{"compound": "Sr5Ca2", "space_group": "C2/c", "system": "(100) surface, 9.1 Å film", "method": "PET-OMAD-S (machine-learned potential)", "surface formation energy [J m⁻²]": 0.39}
{"compound": "Pb8Sn4S9BrSe2", "space_group": "P1, No. 1", "system": "middle pair", "method": "HSE", "remark": "doubtful: it includes the strain energy of another functional's geometry", "pair interaction energy (negative = attractive) [eV]": 0.210}
{"compound": "Fe-Co-Pd-Ni compound Fe6Co2Pd3Ni", "space_group": "P4mm, No. 99", "system": "point defect Cu_Co (site 2 of 2), 12.5% Cu", "method": "GGA-PBEsol", "density of states within about 0.4 eV of the Fermi energy [states/eV per atom]": 0.830, "DOS spin polarization near E_F [%]": -54.93, "net spin magnetisation per cell [μB]": 85.1, "largest single-site spin moment (m_max) [μB]": 2.946}
{"compound": "WMo3CrC5 (tungsten molybdenum chromium carbide)", "space_group": "Amm2, No. 38", "system": "point defect Cu_Cr, 1 in 5", "method": "r²SCAN", "substitution energy E_sub [eV]": 3.37}
{"compound": "Sc2InS (scandium indium sulfide)", "space_group": "R3m, No. 160", "system": "(11-20) facet, 3.5 Å film", "method": "r²SCAN", "surface formation energy [J m⁻²]": 1.11}
{"compound": "CaAg2S2", "space_group": "P-3m1", "system": "Hg substituting for Ag, 1 in 18", "method": "optB86b-vdW", "remark": "doubtful: it includes the strain energy of another functional's geometry", "substitution energy E_sub [eV]": 1.01}
{"compound": "Ni-Al compound NiAl12", "space_group": "Im-3, No. 204", "system": "(001) facet, 11.2 Å film", "method": "HSE", "calculated band gap [eV]": 0.00}
{"compound": "Ti-Ni-Al compound TiNi2Al5", "space_group": "I4/mmm, No. 139", "method": "HSE", "density of states within about 0.4 eV of the Fermi energy [states/eV per atom]": 0.223}
{"compound": "Ru-In compound RuIn3", "space_group": "P42/mnm, No. 136", "system": "(100) facet, 7.0 Å film", "method": "vdW-DF2", "remark": "doubtful: it includes the strain energy of another functional's geometry", "surface formation energy [J m⁻²]": 0.92}
{"compound": "MgY2S4 (magnesium yttrium sulfide)", "space_group": "Cmc21, No. 36", "method": "HSE", "calculated width of the largest electronic gap close to E_F [eV]": 2.134, "calculated electronic gap between occupied and empty levels [eV]": 2.134, "experiment": "MgY2S4 (phase not stated): band gap = 2.38 eV (monoclinic)"}
{"compound": "InGaAlP3 (indium gallium aluminum phosphide)", "space_group": "Cc, No. 9", "system": "(010) facet, 11.9 Å film", "method": "GGA-PBEsol", "calculated band gap [eV]": 1.20}
{"compound": "ReSeTe", "space_group": "F-43m", "method": "PET-MAD-S 1.6 (machine-learned potential)", "heat of formation [eV per atom]": -0.33}
{"compound": "NpSbSe", "space_group": "P4/nmm", "system": "neutral N interstitial, 24-atom cell", "method": "AM05+SOC", "density of states within about 0.4 eV of the Fermi energy [states/eV per atom]": 1.694, "net spin magnetisation per cell [μB]": 25.85, "largest single-site spin moment (m_max) [μB]": 3.332, "largest single-atom μ_orb (magnitude) [μB]": 3.288}
{"compound": "BiVO4", "space_group": "Pbcn", "method": "GGA-PBEsol", "heat of formation [eV per atom]": -2.01}
{"compound": "Al2Si2O7", "system": "slab cut parallel to the (010) plane, about 12 Å thick (on the ordered crystal's own axes), with Sc for the outermost Al", "method": "HSE", "calculated E_g^dir [eV]": 5.537}
{"compound": "Ti-Mo compound Ti3Mo2", "system": "slab cut parallel to the (0001) plane, about 9 Å thick ({111} on the underlying cubic axes)", "method": "PBEsol+SOC", "density of states within about 0.2 eV of the Fermi energy [states/eV per atom]": 1.296}
{"compound": "spinel nickel orthogermanate", "system": "point defect Sb_Ni, 1 in 8", "method": "HSE", "remark": "doubtful: the moment doesn't fit the electron count, so bands are partly filled on this k-mesh", "calculated width of the largest electronic gap close to E_F [eV]": 1.864, "calculated electronic gap between occupied and empty levels [eV]": 0.000, "net spin magnetisation per cell [μB]": 13.25, "largest single-site spin moment (m_max) [μB]": 1.687}
{"compound": "Cu2O (dicopper oxide)", "space_group": "P43212, No. 96", "system": "(101) facet, 10.5 Å film", "method": "GGA-PBEsol", "remark": "doubtful: the cells may differ in a second way, such as a distortion that only some of them made, so their differences needn't come from the stated change", "calculated E_g^dir [eV]": 0.711, "experiment": "bulk Cu2O (cuprite, Pn-3m): band gap = 2.1 eV"}
{"compound": "Nb5Te4", "space_group": "I4/m", "method": "optB86b-vdW", "density of states within about 0.4 eV of the Fermi energy [states/eV per atom]": 0.655}
{"compound": "Mg4SnSb", "space_group": "P4/mmm", "method": "GGA-PBEsol", "cell volume per atom [Å³/atom]": 26.0}
{"compound": "Li2UN2", "space_group": "P-3m1", "system": "(11-20) surface, 3.4 Å film", "method": "GGA-PBEsol", "surface formation energy [J m⁻²]": 1.17}
{"compound": "LiScSi2O6", "space_group": "C2/c, No. 15", "system": "point defect N_O (4-fold site), 1 in 24", "method": "GGA-PBEsol", "net spin magnetisation per cell [μB]": 1, "largest single-site spin moment (m_max) [μB]": 0.545}
{"compound": "CaBiBS4", "space_group": "C2/m, No. 12", "system": "atomically thin sheet, 2 layers", "method": "r²SCAN+D3(BJ)", "calculated band gap [eV]": 2.36}
{"compound": "Ba2SnTe3 (barium tin telluride)", "space_group": "P-3m1, No. 164", "system": "(11-20) facet, 9.5 Å film", "method": "MACE-MPA-0 (machine-learned potential)", "surface formation energy [J m⁻²]": 0.34}
{"compound": "In2GeSTe2", "space_group": "P3m1, No. 156", "method": "TASK", "density of states within about 0.4 eV of the Fermi energy [states/eV per atom]": 0.217}
{"compound": "Mg-La-Pt compound Mg2LaPt2", "space_group": "P4/mmm, No. 123", "system": "neutral point defect Pt_La, 30-atom cell", "method": "r²SCAN", "density of states within about 0.4 eV of the Fermi energy [states/eV per atom]": 0.437}
{"compound": "rock-salt zinc(II) oxide", "system": "point defect Si_Zn, 1 in 16", "method": "HSE", "calculated width of the largest electronic gap close to E_F [eV]": 1.762, "calculated electronic gap between occupied and empty levels [eV]": 0.000, "experiment": "undoped ZnO (phase not stated): band gap = 3.2 eV (probably optical gap)"}
{"compound": "ZrNi2Si2 (zirconium nickel silicide)", "space_group": "I4/mmm, No. 139", "system": "point defect Fe_Ni, 1 in 10", "method": "r²SCAN", "density of states within about 0.4 eV of the Fermi energy [states/eV per atom]": 0.565}
{"compound": "AgAlO2", "space_group": "P63/mmc", "system": "Co substituting for Ag, 1 in 8", "method": "GGA-PBEsol", "calculated electronic gap between occupied and empty levels [eV]": 0.000}
{"compound": "V2ZnN (vanadium zinc nitride)", "space_group": "P63/mmc, No. 194", "system": "(10-10) facet, 5.0 Å film", "method": "r²SCAN+rVV10", "vacuum work function [eV]": 4.11}
{"compound": "ScTe3 (scandium telluride)", "space_group": "Cmcm, No. 63", "system": "atomically thin sheet, 2 layers", "method": "HSE06+D3(BJ)", "density of states within about 0.2 eV of the Fermi energy [states/eV per atom]": 0.174}
{"compound": "CdSiN2", "space_group": "I-42d, No. 122", "method": "HSE", "unit-cell edge length a [Å]": 4.785, "unit-cell parameter c [Å]": 8.184, "mass density [g/cm3]": 5.973, "mean NN distance [Å]": 1.878, "shortest interatomic distance [Å]": 1.747}